Computed values

According to r2SCAN, a neutral missing aluminum atom (next to 1 N) in Ga4Al2As5N (space group Pm) (24-atom cell, chemical potentials of the pure elements) has a formation energy of 3.7 eV.

At the r2SCAN level, a sheet of Al2In3GaSe6 (remark: doubtful) shows an ionization potential of 6.2 eV.

At the PBEsol level, TaNb3N4 (space group C2) shows a formation energy of -1.3 eV per atom.

According to PBEsol, a (111) slab of bcc Au (thickness t = 5.6 Å) has a surface energy of 1.0 J/m². When Au (Fm-3m) is measured, the mean surface energy is 1.41 J/m² (near melting point).

According to PBE, D1a WNi4 has a calculated band gap of 0.0 eV.

According to PBE+D3(BJ), a sheet of Ge2CO2 (space group I-4m2) (2-layer-thick film) has a cleavage energy of 0.4 J/m².

At the PBE level, CsGaTeS (space group Cc) (remark: doubtful: the cell and its end members may not have kept one structure) shows an energy of mixing from CsGaS2 and CsGaTe2 in the C2/c structure of 10.15 meV/atom.

At the PBEsol level, NbW3Se8 (space group Pmm2) shows a density of states within about 0.4 eV of the Fermi level of 0.293 states/eV per atom.

According to MACE-MPA-0 (machine-learned potential), the (001) surface of AuCuSn2 (space group Pnnm) (8.6 Å film) has a surface energy of 0.6 J/m².

According to TPSS, the (110) surface of H4NBr (space group P-43m) (11.2 Å film) has a calculated smallest direct gap of 4.054 eV.

According to MACE-MPA-0+D3(BJ) (machine-learned potential), Bi substituting for Sn in 2H-SnS2 (space group P-3m1) (under -2.4% of biaxial strain in the (0001) plane, 1 in 9) has a substitution energy of 1.3 eV.

According to PBE, a (100) slab of ZnAuGe2 (space group Pmn21) (thickness t = 4.0 Å) has a density of states within about 0.2 eV of the Fermi level of 0.480 states/eV per atom.